HSE06@PBE gives SiSe2 (silicon diselenide) (space group C2) a theoretical band gap of 2.32 eV. When SiSe2 (phase not stated) is measured, the band gap is 2.4 eV.
DFT (LDA) gives tin zinc sulfide (SnZnS2) (space group R-3m) an atomic volume of 23.1 Å³ per atom.
PBE0 gives BaLiTeF (space group P4/nmm) a theoretical band gap of 4.11 eV.
PET-OMat-S (machine-learned potential) gives gallium aluminum nitride (GaAl2N3) (space group P3m1) (P3m1 order with 33% unlike pairs) an atomic volume of 11.0 Å³ per atom.
SevenNet-l3i5 (machine-learned potential) predicts that wurtzite beryllium telluride (-2.4% biaxial strain in the (0001) plane) has an atomic volume of 22.1 Å³ per atom.
DFT-r2SCAN predicts that lanthanum palladium boride (LaPd3B) (space group Pm-3m) (at 4 GPa) has an average DOS within approximately ±0.2 eV of the Fermi level of 0.814 states/eV per atom, an elastic constant C11 of 207.8 GPa, an elastic constant C12 of 128.6 GPa and an elastic constant C44 of -35.07 GPa.
DFT-r2SCAN gives Cu2SnS3 (space group Cm) (+2% uniaxial strain along [100]) an average DOS within approximately ±0.4 eV of the Fermi level of 0.326 states/eV per atom, a total energy per atom referenced to zero strain of 1.328 meV per atom and a uniaxial stress (tension positive) of 1.155 GPa.
DFT-r2SCAN gives tantalum carbide (Ta6C5) (space group C2/m) a ⟨d_NN⟩ (Ta site, 5-fold coordination) of 2.211 Å.
DFT-PBE gives indium gallium aluminum nitride (In2Ga3AlN6) (space group P3m1) a formation energy from the elements of -0.33 eV per atom.
DFT-PBE predicts that a sheet of NbSSe has an average DOS within approximately ±0.2 eV of the Fermi level of 0.931 states/eV per atom and an average two-dimensional elastic modulus E_2D of 84.90 N/m.
MACE-MPA-0 (machine-learned potential) predicts that scandium lanthanum carbide (Sc3LaC) (space group Pm-3m) has an atomic volume of 21.7 Å³ per atom.
MACE-MPA-0 (machine-learned potential) predicts that BaO6SrTiZr (space group Pmm2) (+0.75% uniaxial strain along [001]) has a total energy per atom referenced to zero strain of 0.291 meV per atom and a uniaxial stress (tension positive) of 0.863 GPa.
DFT-PBEsol predicts that the Mo-Ru compound MoRu (space group P-6m2) has an average DOS within approximately ±0.2 eV of the Fermi level of 0.897 states/eV per atom and a mean Fermi velocity ⟨v_F⟩ of 5.089 10⁵ m/s.
r2SCAN+rVV10 gives Ca3H2I4 (space group I4/mmm) an atomic volume of 38.1 Å³ per atom.
CHGNet 0.3.0 (machine-learned potential) predicts that PbSnSe2 (space group R-3m) (remark: without LO-TO splitting) has a highest-frequency Γ mode without LO–TO splitting of 111 1/cm.
DFT-PBE predicts that lanthanum scandium aluminum oxide (La2ScAlO6) (space group P-6m2) has a conduction-band effective mass of 1.04 m0.